Simulation summary

formula, system, functional, remark, energy relative to 0.5 perovskite BaTiO3 + 0.5 perovskite BaSnO3 [meV per formula unit]
BaTiO3–BaSnO3 perovskite superlattice with (111) orientation, "alternating 2 and 2 cation planes, zero stress", HSE06 on r2SCAN+rVV10 geometries, not checked against measurements, 26.8